HSE06@PBE run on Ta2O5 (space group Cmmm), (010) surface, 6.6 Å film finished: calculated E_gap = 3.7 eV [expt.: Ta2O5 (phase not stated): band gap 4.0 eV (n-type)]
r²SCAN run on Al3PAs2 (11-20) (space group P3m1, #156), 7.9 Å thin film finished: EA = 4.2 eV
HSE06@PBE run on In2GaAlSe6 (space group Cm), sheet, 2 layers (remark: doubtful) finished: EA = 4.0 eV
SevenNet-0 (machine-learned potential) run on FeCo4 (space group I4/mmm) (remark: without LO-TO splitting) finished: highest phonon wavenumber at q = 0 (without LO–TO splitting) = 313 cm^-1